DFT results

With BEEF-vdW on rev-vdW-DF2 geometries, we obtain for an ordered monolayer of the carboxylic acid C9H18O2 (R-COOH → RCOO* + H*, R = octyl, H* on a surface anion) on bare tetragonal SrTiO3(001), TiO2-ended (3.3 molecules per nm², 1 per cell) (remark: not checked against measurements) an energy of reaction per attached molecule starting from the unfunctionalised substrate and the gas (negative if downhill) of -2.39 eV.
Calculations on the indium–magnesium complex (In_Ga–Mg_Ga) in monoclinic Ga2O3 (charge +1, spin 1, on the Ga site with 6 O at a mean 2.00 Å and the Ga site with 6 O at a mean 2.00 Å, about C1 symmetry, nucleus: Ga with 6 O at 1.92 to 2.12 Å, 2.12 Å from the atom with the most spin) with PBEsol on HSE06 geometries yield a ⁶⁹Ga quadrupole coupling constant of 16.2 MHz and an atomic spin population (Voronoi partitioning) of -0.005 electrons.
With DFT (PBEsol), we obtain for the tetragonal polymorph of Hf0.5Zr0.5O2 (P42/nmc) with 12.5% of its cation sites taken by Sc and 6.25% by Mo (0 GPa, Hf13Zr13Sc4Mo2O64 quasirandom supercell, single configuration) (remark: the same calculation in r2SCAN+rVV10 missed its lab check) an energy relative to the polar o-phase (Pca2_1) of 12.4 meV per formula unit.
Calculations on IrF6(a) → IrF5(a) + F(a) on the Ir(111) surface with a preadsorbed zinc density of 15.5 atoms/nm² (cell cross-section 1.03 nm^2) with RPBE//rev-vdW-DF2 yield an activation energy from the adsorbed reactant of 0.14 eV and a saddle-point energy with respect to the gaseous reactant of -1.99 eV.
Calculations on interstitial O in HfO2 [Pca21] (net spin 0 μB at charge +2 and 1 μB at charge +1, in a metastable form at charge +2) with HISS (remark: a lower electronic state was found; one charge is never the lowest (negative U); one vibration describes it poorly; such values missed their lab check) yield a Huang–Rhys factor S for relaxation in charge state +2 from the geometry of charge state +1 of 35, an energy of the effective phonon mode at charge +2, 1D configuration coordinate for the +2/+1 transition of 61 meV, a Huang–Rhys factor S for relaxation in charge state +1 from the geometry of charge state +2 of 170 and an energy of the effective phonon mode at charge +1, 1D configuration coordinate for the +2/+1 transition of 28 meV.
With r2SCAN+rVV10, we obtain for hydrogen interstitial near the h-BN–1L WSe2 interface (0.5 Å into the monolayer WSe2 from interface 2, bonded to 1 N at charge +1, bonded to 1 B at charge -1, Fermi level at the VBM of monolayer WSe2, against H2 molecules) (remark: one site in one model; not converged with the cell's size; not checked against measurements) a ΔHf (q = -1) of 2.77 eV.
Calculations on an O atom (bonded to 1 In, 1 Ga and 1 Zn at 1.86 to 2.06 Å) in a-InGaZnO (In:Ga:Zn = 2:3:1) (defect-free, melt-quenched sample 5) with r2SCAN with semicore states (remark: such values missed their lab check; a learned potential made the glass) yield a nuclear quadrupole coupling constant C_Q of ¹⁷O of 4.64 MHz.
With r2SCAN meta-GGA, we obtain for the aluminum–lithium complex (Al_Ga–Li_Zn) in monoclinic ZnGaInO4 [P2/m, monoclinic] (cation-ordered cell, M = 1 μB at charge 0, M = 0 μB at charge -1) (remark: the pair isn't bound at some charges; depends on the cell's size; such energies were too low in their lab check) a vertical emission energy for radiative capture of an electron by the defect in charge state 0 of 1.40 eV and a vertical optical ionization energy, hole to the valence band, initial charge state 0 of 0.39 eV.
With RPBE//r2SCAN+rVV10, we obtain for the reaction Sn* + Hdmae(g) → Sn(dmae)* + H* (on O) (dmae = 2-dimethylaminoethoxide) at a top Sn atom (originally bonded to 5 O) on pristine rutile SnO2(110) (1.29 nm^2 surface supercell) (remark: not checked against measurements; a state may be metastable; sensitive to the slab's thickness) an energy change on ligand uptake of -1.05 eV.
Calculations on the chlorine–magnesium complex (Cl_O–Mg_Zr) in monoclinic ZrO2 (charge 0, spin 1/2, on the O site with 3 Zr at a mean 2.09 Å, about C1 symmetry, nucleus: Zr with 7 O at 2.05 to 2.33 Å, 2.15 Å from the atom with the most spin) with HSE06 hybrid DFT (remark: this charge is never the stable one) yield a quadrupolar coupling constant of ⁹¹Zr of 27.3 MHz, a quadrupole asymmetry parameter of 0.85, an atomic spin population (Voronoi partitioning) of -0.010 electrons, a s contribution to the site's PAW-sphere spin magnetisation of -0.002 electrons, a site-projected net spin of p character (PAW sphere) of -0.001 electrons and a d contribution to the site's PAW-sphere spin magnetisation of -0.008 electrons.
With LAK on r2SCAN geometries, we obtain for InGaZnO4 (R3m) with Ce on 11.1% of the Zn sites (1.4×10²¹ cm⁻³) (crystal with Ga and Zn in separate layers, periodic array of neutral dopants, at the undoped r2SCAN lattice, no spin-orbit coupling) (remark: not checked against measurements; the Fermi level is uncertain) an EF − EC of 1.259 eV.
Calculations on vacancy-mediated migration of yttrium in cubic TiN [Fm-3m, cubic] (at a Ti lattice site with a paired Ti vacancy, rich limits bounded by the pure elements or by spontaneously forming vacancies, no competing compounds included) with PBEsol on r2SCAN geometries (remark: the same calculation in r2SCAN missed its lab check; diffusion in real samples may be far faster) yield an activation energy of diffusion with equilibrium vacancies, Ti-rich of 6.23 eV and an activation energy of diffusion with equilibrium vacancies, N-rich of 3.69 eV.
With rev-vdW-DF2, we obtain for splitting of Mo(CO)6* into Mo(CO)5* and CO* on the (321) face of molybdenum with preadsorbed oxygen at 10.8 × 10¹⁴ cm⁻² (cell cross-section 1.67 nm^2) (remark: the layer rearranges into a higher form than its reference, and a lower one may exist) a Mo-C bond length in the transition state (breaking bond) of 2.71 angstrom, a magnitude of the TS imaginary frequency with the slab atoms held fixed of 18 cm-1, a net Bader charge on the adsorbate in the activated complex of -3.16 e and a change in forward activation energy on including zero-point energy of -0.13 eV.
With HSE06 hybrid DFT, we obtain for Au on Al's site in wurtzite AlN [P63mc] (net spin 2 μB at charge +2 and 3 μB at charge +1) a (2+/+) level relative to the valence band maximum of 0.04 eV and a (2+/+) level's depth below the conduction band minimum of 5.56 eV.
Calculations on an O atom (bonded to 3 In at 2.06 to 2.18 Å) in amorphous In2O3 (defect-free, quenched sample 5) with LAK on r2SCAN geometries (remark: such values missed their lab check; a learned potential made the glass) yield a nuclear quadrupole coupling constant C_Q of ¹⁷O of 3.66 MHz.
Calculations on the band of the N-H stretch of weakly hydrogen-bonded NH2 bonded to Hf and Si (the higher in wavenumber of 2 such; one mode per cell) at the reacting site after the step N-H* + HfBr4 → N-HfBr3* + HBr on β-Si3N4(0001) with 6.0 NH2 and 6.0 NH per nm² (1.5 nm² cell) with DFT (PBEsol) (remark: such values missed their lab check in r2SCAN+rVV10; the product may have lower forms) yield a ν̃_harm of 3403 cm-1.